## IrS6Sr2Ti [I4/m, #87]
LAK results
near-Fermi-level density of states (DOS, window half-width ≈ 0.2 eV): 0.412 states/eV per atom